Computed values

At the r2SCAN meta-GGA level, BLiMgO₃ (C2/c) shows a net magnetic moment μ of 0.0 μB/atom.

According to rev-vdW-DF2, BH₄Li (P2₁3) has a net magnetic moment μ of 0.0 μB/atom.

At the rev-vdW-DF2 level, TlBiF4 (P21/m) shows a net magnetic moment μ of 0.0 μB/atom.

According to r2SCAN meta-GGA, BiCHo₂ (P6₃/mmc) (remark: 4f moments left out) has a net magnetic moment μ of 0.0 μB/atom.